Computed values

We ran HSE06 on the (110) surface of Ta8Mo (I4/mmm) (13.9 Å slab) (remark: doubtful: it includes the strain energy of another functional's geometry) and found that its surface energy σ is 2.70 J m⁻².